First-principles data

* Au$_3$TaSeS$_3$ (#160): rSCAN (remark: doubtful: it includes the strain energy of another functional's geometry) enthalpy of mixing ΔH$_{mix}$ from the P$\bar{4}$3m end members Au$_3$TaSe$_4$ and Au$_3$TaS$_4$ -3.508 meV/atom